Simulation summary

Fr<sub>9</sub>Bi<sub>2</sub>Sb (Immm), biaxially strained by -0.75% in the (010) plane
functional: GGA-PBEsol
density of electronic states g(E) within roughly 0.4 eV on either side of the Fermi level: 0.568 states/eV per atom
energy relative to the unstrained structure: 0.113 meV atom⁻¹
avg. in-plane stress (+ = tension): -0.049 GPa

Mn<sub>2</sub>Pd<sub>3</sub> (I4/mmm), two-up, one-down spin sequence
functional: LDA
density of electronic states g(E) within roughly 0.4 eV on either side of the Fermi level: 0.562 states/eV per atom
DOS spin polarization near E<sub>F</sub>: -1.41 %
largest local spin magnetic moment μ<sub>spin</sub>: 3.677 Bohr magnetons
energy relative to the ferromagnetically initialized state: -69.33 meV per Mn atom
experiment: Mn0.80Pd1.20 (alloy, CuAuI type, P4/mmm): ordered moment = 4.2 μB (for Mn, 298 K, neutron diffraction)

HfVSe<sub>2</sub>Te<sub>2</sub> (P3m1)
functional: r2SCAN+D3(BJ)
density of electronic states g(E) within roughly 0.4 eV on either side of the Fermi level: 0.449 states/eV per atom
DOS spin polarization near E<sub>F</sub>: 60.11 %
largest local spin magnetic moment μ<sub>spin</sub>: 1.611 Bohr magnetons

SnTeSe (P-3m1)
functional: MN15-L
density of electronic states g(E) within roughly 0.4 eV on either side of the Fermi level: 0.384 states/eV per atom

GeSeS (P4/mbm)
functional: mBEEF
density of electronic states g(E) within roughly 0.4 eV on either side of the Fermi level: 0.067 states/eV per atom

Mn<sub>3</sub>FeRu<sub>12</sub> (Im-3m)
functional: r²SCAN
remark: doubtful
density of electronic states g(E) within roughly 0.4 eV on either side of the Fermi level: 0.906 states/eV per atom
DOS spin polarization near E<sub>F</sub>: 0.19 %
largest local spin magnetic moment μ<sub>spin</sub>: 2.921 Bohr magnetons

CoCu3 (Pm-3m), spins up-up-down-down
functional: BEEF-vdW
density of electronic states g(E) within roughly 0.4 eV on either side of the Fermi level: 1.096 states/eV per atom
largest local spin magnetic moment μ<sub>spin</sub>: 1.571 Bohr magnetons
ΔE with respect to the parallel-spin start: 1.509 meV per Co atom

TaWMoN<sub>3</sub> (R3), ε_[0001] = +0.75%, uniaxial
functional: r²SCAN
density of electronic states g(E) within roughly 0.4 eV on either side of the Fermi level: 0.414 states/eV per atom
energy relative to the unstrained structure: 1.167 meV atom⁻¹
σ<sub>uniaxial</sub> (tensile > 0): 5.027 GPa

Ba<sub>3</sub>Mn<sub>2</sub>FeO<sub>9</sub> (P3m1)
functional: TM
density of electronic states g(E) within roughly 0.4 eV on either side of the Fermi level: 0.369 states/eV per atom
DOS spin polarization near E<sub>F</sub>: 36.17 %
largest local spin magnetic moment μ<sub>spin</sub>: 3.203 Bohr magnetons

Lu<sub>6</sub>Se<sub>5</sub> (C2/m), biaxially strained by -0.8% in the (001) plane
functional: GGA-PBEsol
density of electronic states g(E) within roughly 0.4 eV on either side of the Fermi level: 0.515 states/eV per atom
energy relative to the unstrained structure: 1.041 meV atom⁻¹
avg. in-plane stress (+ = tension): -0.821 GPa

AuPbBi (Fddd)
functional: WC
density of electronic states g(E) within roughly 0.4 eV on either side of the Fermi level: 0.427 states/eV per atom

Co<sub>10</sub>NiPtAl<sub>4</sub> (Imm2)
functional: GGA-PBEsol
density of electronic states g(E) within roughly 0.4 eV on either side of the Fermi level: 1.215 states/eV per atom
DOS spin polarization near E<sub>F</sub>: -62.65 %
largest local spin magnetic moment μ<sub>spin</sub>: 1.329 Bohr magnetons